Calculated properties

BEEF-vdW predicts that B2 CoTi has a spin moment of Ti of 0.07 μB and a spin moment of Co of 1.07 μB.
revPBE+D3 predicts that TiBr2 (P-3m1) has a spin moment of Ti of 0.00 μB.